First-principles data

compound  symmetry  case  functional  remark  result
AuIn₂  I4/mcm  -  r²SCAN  -  D(E) averaged from about 0.2 eV below to about 0.2 eV above EF 0.344 states/eV per atom
ZrNb₂Si₂C₅  R3m  -  r²SCAN-L  -  D(E) averaged from about 0.2 eV below to about 0.2 eV above EF 0.385 states/eV per atom
NbTaMo₄  Cmmm  strained +1.5% in shear between [100] and [001]  HISS  -  D(E) averaged from about 0.2 eV below to about 0.2 eV above EF 0.329 states/eV per atom; strain energy 1.836 meV/atom; shear component of the stress tensor 2.460 GPa
Hf₂PbC  P6₃/mmc  (0001) biaxial strain, ε = -0.75%  PBEsol  -  D(E) averaged from about 0.2 eV below to about 0.2 eV above EF 0.404 states/eV per atom; strain energy 1.779 meV/atom; ⟨σ∥⟩ (tension positive) -2.062 GPa
BaSrMgIn  F4̄3m  -  BEEF-vdW  -  D(E) averaged from about 0.2 eV below to about 0.2 eV above EF 0.888 states/eV per atom; Fermi velocity averaged over the Fermi surface 3.731 10⁵ m/s
WMoIrAl  F4̄3m  -  HSE06  -  D(E) averaged from about 0.2 eV below to about 0.2 eV above EF 0.127 states/eV per atom; isotropic shear modulus μ (Hill approximation) 139.0 GPa; VRH-averaged elastic modulus E 358.0 GPa; elastic stiffness coefficient c11 467.0 GPa; elastic stiffness coefficient c12 188.7 GPa; elastic stiffness coefficient c44 138.8 GPa
Rh  R3̄m  -  PBEsol  -  D(E) averaged from about 0.2 eV below to about 0.2 eV above EF 1.478 states/eV per atom; Fermi velocity averaged over the Fermi surface 4.102 10⁵ m/s
RhAl  P2/m  -  PBEsol  -  D(E) averaged from about 0.2 eV below to about 0.2 eV above EF 0.593 states/eV per atom; Drude ħω_p (rms average over x, y and z) 4.653 eV; direction-averaged ρλ 11.42 10⁻¹⁶ Ω m²
Ir₃Ga₂Al  P4/mmm  -  HSE06  -  D(E) averaged from about 0.2 eV below to about 0.2 eV above EF 0.184 states/eV per atom
Sc3AgAl3Ge2  P-62m  -  PBEsol  -  D(E) averaged from about 0.2 eV below to about 0.2 eV above EF 0.554 states/eV per atom; isotropic shear modulus μ (Hill approximation) 54.88 GPa; VRH-averaged elastic modulus E 138.7 GPa; elastic stiffness coefficient c11 155.1 GPa; elastic stiffness coefficient c12 69.82 GPa; elastic stiffness coefficient c13 64.81 GPa
NbW₃Ti₂C₃  P3m1  in the NbW₃Mo₂C₃ lattice  LDA  -  D(E) averaged from about 0.2 eV below to about 0.2 eV above EF 0.432 states/eV per atom
TiTa₃Si₂  Fmm2  biaxially strained by +1.5% in the (001) plane, cell otherwise fixed  HSE06  -  D(E) averaged from about 0.2 eV below to about 0.2 eV above EF 0.447 states/eV per atom; strain energy 11.03 meV/atom; ⟨σ∥⟩ (tension positive) 7.173 GPa
Sb₃Ga₂As₅  R3m  -  optB88-vdW  -  D(E) averaged from about 0.2 eV below to about 0.2 eV above EF 0.221 states/eV per atom
ScMo₅  C2/m  (001) biaxial strain, ε = -0.75%  HSE06  -  D(E) averaged from about 0.2 eV below to about 0.2 eV above EF 0.542 states/eV per atom; strain energy 2.355 meV/atom; ⟨σ∥⟩ (tension positive) -3.209 GPa
Ni₅SbTe₂  I4/mmm  at a pressure of 2 GPa  LDA  -  D(E) averaged from about 0.2 eV below to about 0.2 eV above EF 0.694 states/eV per atom
RhPt₅  C2/m  -  PBEsol  -  D(E) averaged from about 0.2 eV below to about 0.2 eV above EF 1.819 states/eV per atom; isotropic shear modulus μ (Hill approximation) 85.65 GPa; VRH-averaged elastic modulus E 233.9 GPa; isotropic Poisson ratio (VRH) 0.365; longitudinal sound speed in the polycrystalline material 4.473 km s⁻¹; transverse elastic wave velocity in the polycrystal 2.060 km s⁻¹
V₃Mo₅  P4/mmm  (001) biaxial strain, ε = -1.5%  LDA  -  D(E) averaged from about 0.2 eV below to about 0.2 eV above EF 0.569 states/eV per atom
Pt3TeSSe4  P3m1  -1% biaxial strain in the (0001) plane  rVV10  -  D(E) averaged from about 0.2 eV below to about 0.2 eV above EF 0.284 states/eV per atom; strain energy 1.884 meV/atom; ⟨σ∥⟩ (tension positive) -1.439 GPa
Sn₂GeSi  P3m1  -  rSCAN  -  D(E) averaged from about 0.2 eV below to about 0.2 eV above EF 0.200 states/eV per atom; Fermi velocity averaged over the Fermi surface 4.456 10⁵ m/s
ZrPtZn₂  Cmcm  -  HISS  -  D(E) averaged from about 0.2 eV below to about 0.2 eV above EF 0.229 states/eV per atom
TaVSi₂As₂  P4mm  -  vdW-DF3-opt1  -  D(E) averaged from about 0.2 eV below to about 0.2 eV above EF 0.268 states/eV per atom
La3AlO  Pm-3m  +2.25% shear strain between [110] and [001]  LAK  -  D(E) averaged from about 0.2 eV below to about 0.2 eV above EF 0.586 states/eV per atom; strain energy 1.546 meV/atom; shear component of the stress tensor 0.837 GPa
YIn₂Al  P4/mmm  -  r²SCAN  doubtful  D(E) averaged from about 0.2 eV below to about 0.2 eV above EF 0.435 states/eV per atom; Fermi velocity averaged over the Fermi surface 6.559 10⁵ m/s
NbNi₃  Pmmn  (010) biaxial strain, ε = -0.8%  LDA (VWN)  -  D(E) averaged from about 0.2 eV below to about 0.2 eV above EF 0.655 states/eV per atom
Ru2Cu2Co  Immm  -  PBEsol  -  D(E) averaged from about 0.2 eV below to about 0.2 eV above EF 1.173 states/eV per atom; electron spin polarization in an energy window around EF -11.65 %; isotropic shear modulus μ (Hill approximation) 95.76 GPa; VRH-averaged elastic modulus E 252.8 GPa; largest on-site spin moment 0.739 μ_B; isotropic Poisson ratio (VRH) 0.320
Cu₄Al  C2/m  -  PBEsol  -  D(E) averaged from about 0.2 eV below to about 0.2 eV above EF 0.295 states/eV per atom; Drude ħω_p (rms average over x, y and z) 8.444 eV; direction-averaged ρλ 7.394 10⁻¹⁶ Ω m²
Mg₃Pt₂ZnSi₂  P3m1  -  HSE06  -  D(E) averaged from about 0.2 eV below to about 0.2 eV above EF 0.195 states/eV per atom
V₃Cu  Cmmm  -  LDA  -  D(E) averaged from about 0.2 eV below to about 0.2 eV above EF 0.874 states/eV per atom; Fermi velocity averaged over the Fermi surface 3.404 10⁵ m/s; isotropic shear modulus μ (Hill approximation) 59.95 GPa; VRH-averaged elastic modulus E 163.8 GPa; isotropic Poisson ratio (VRH) 0.366; longitudinal sound speed in the polycrystalline material 6.198 km s⁻¹
CuGaSe₂  P3m1  -  PBEsol  -  D(E) averaged from about 0.2 eV below to about 0.2 eV above EF 0.179 states/eV per atom; Fermi velocity averaged over the Fermi surface 2.578 10⁵ m/s
Mo₂AsP  Imm2  in the Ta₂AsP lattice  PBEsol  -  D(E) averaged from about 0.2 eV below to about 0.2 eV above EF 0.733 states/eV per atom; Fermi velocity averaged over the Fermi surface 3.315 10⁵ m/s; Drude ħω_p (rms average over x, y and z) 3.936 eV; direction-averaged ρλ 12.29 10⁻¹⁶ Ω m²
Ag₈CuNi  Cmmm  (001) biaxial strain, ε = +3%  MS0  doubtful  D(E) averaged from about 0.2 eV below to about 0.2 eV above EF 0.294 states/eV per atom
yuanjiangite (AuSn)  -  (0001) biaxial strain, ε = -2.4%  TASK  -  D(E) averaged from about 0.2 eV below to about 0.2 eV above EF 0.311 states/eV per atom; Fermi velocity averaged over the Fermi surface 12.54 10⁵ m/s